Relaxed structures from a DFT study of the reaction HCOOH* + Br* → HCOO* + HBr* on Mo(321) precovered with 6.3 Br per nm²

They can include metastable forms and reference structures, such as a clean host or a free molecule. Learned potentials proposed many of the starting structures, and made any amorphous part.

A slab (Br7Mo66), relaxed in rev-vdW-DF2 with the first 30 atoms held:
73
Lattice="9.9571 0 0 -1.9914 11.1768 0 0 0 25" pbc="T T F"
Mo 0 0 6
Mo 7.966 1.863 6
Mo 5.974 3.726 6
Mo 3.983 5.588 6
Mo 1.991 7.451 6
Mo 0 9.314 6
Mo 2.987 0.532 6.841
Mo 0.996 2.395 6.841
Mo 8.961 4.258 6.841
Mo 6.97 6.121 6.841
Mo 4.978 7.983 6.841
Mo 2.987 9.846 6.841
Mo 5.974 1.065 7.683
Mo 3.983 2.927 7.683
Mo 1.991 4.79 7.683
Mo 0 6.653 7.683
Mo 7.966 8.516 7.683
Mo 5.974 10.379 7.683
Mo 8.961 1.597 8.525
Mo 6.97 3.46 8.525
Mo 4.978 5.322 8.525
Mo 2.987 7.185 8.525
Mo 0.996 9.048 8.525
Mo -0.996 10.911 8.525
Mo 3.983 0.266 9.366
Mo 1.991 2.129 9.366
Mo 0 3.992 9.366
Mo 7.966 5.854 9.366
Mo 5.974 7.717 9.366
Mo 3.983 9.58 9.366
Mo 6.99 0.801 10.213
Mo 4.991 2.67 10.225
Mo 3.002 4.524 10.215
Mo 1.014 6.394 10.237
Mo -0.964 8.252 10.204
Mo 6.989 10.125 10.214
Mo 0.026 1.309 11.028
Mo 8.012 3.178 11.061
Mo 6.006 5.034 11.065
Mo 4.021 6.894 11.063
Mo 2.044 8.772 11.084
Mo 0.047 10.621 11.063
Mo 6.989 7.446 11.833
Mo 2.982 1.866 11.851
Mo 1.004 3.717 11.917
Mo -0.979 5.608 11.879
Mo 5.017 9.327 11.887
Mo 3.006 11.175 11.908
Mo 5.994 2.324 12.726
Mo 1.992 6.052 12.741
Mo 7.998 9.809 12.72
Mo 7.956 0.505 12.79
Mo 3.966 4.181 12.813
Mo 0.002 7.924 12.805
Mo 0.993 1.058 13.477
Mo 8.941 2.997 13.455
Mo 6.975 4.775 13.456
Mo 4.974 6.773 13.482
Mo 3.02 8.498 13.488
Mo 1.043 10.477 13.491
Mo 3.947 1.522 14.328
Mo 1.939 3.419 14.313
Mo 7.918 7.187 14.279
Mo 6.067 8.98 14.263
Mo -0.058 5.281 14.395
Mo 4.055 10.95 14.383
Br 5.048 4.915 15.287
Br 1.127 8.669 15.36
Br 1.76 1.372 16.036
Br 5.438 1.371 16.403
Br 1.669 4.961 16.357
Br 5.317 9.742 16.522
Br 8.46 6.239 16.552
